Computed values

Calculations on BiAgSTe in R3m, rhombohedral (lattice fixed to that of NaBiSTe) with DSH yield a theoretical minimum direct band gap of 1.399 eV.

Calculations on Al2PAs in P-4m2 (at 2 GPa) with PBE0-1/3 yield a theoretical minimum direct band gap of 3.279 eV.

With HSE06+D3(BJ), we obtain for InSbS₃ in C2/m, monoclinic (-0.5% equibiaxial strain in (100)) a theoretical minimum direct band gap of 1.955 eV, a strain energy Es of 0.437 meV atom⁻¹ and a mean in-plane stress (negative in compression) of -0.619 GPa.

Calculations on Ga₂In₂Se₃Te in R3m, rhombohedral with HSE06+D3(BJ) yield a theoretical minimum direct band gap of 1.146 eV and a direction-averaged hole mass mh (harmonic mean) of 0.247 m_e.

Calculations on KRb₃I₈ in Cm, monoclinic with rev-vdW-DF2 yield a theoretical minimum direct band gap of 1.260 eV.

Calculations on SnGaSe₃ in P-31m, trigonal (under biaxial strain of +1.5% in the (0001) plane, other dimensions fixed) with HSE06+D3(BJ) yield a theoretical minimum direct band gap of 1.055 eV, a strain energy Es of 5.172 meV atom⁻¹ and a mean in-plane stress (negative in compression) of 2.240 GPa.

With GGA-PBEsol, we obtain for KLi₂NaI₄ in I-42m, tetragonal a theoretical minimum direct band gap of 3.776 eV.

With r²SCAN, we obtain for RhRbCs₂F₆ in R-3, rhombohedral (remark: doubtful: this method may have relaxed the cell to another structure than the given one) a theoretical minimum direct band gap of 2.801 eV.

With GW (G₀W₀@HSE06), we obtain for SiGe in Pmma, orthorhombic a theoretical minimum direct band gap of 1.333 eV.

Calculations on SnAlTe₃ in P-31m, trigonal (+1% equibiaxial strain in (0001)) with rVV10 (remark: doubtful: the gap is so narrow that the bands may be crossed or inverted) yield a theoretical minimum direct band gap of 0.375 eV.

With HSE, we obtain for Mg2SeTe in R-3m a theoretical minimum direct band gap of 2.078 eV.

Calculations on Ca₄P₂IBr in P2/m, monoclinic with HSE yield a theoretical minimum direct band gap of 2.412 eV and a direction-averaged hole mass mh (harmonic mean) of 0.706 m_e.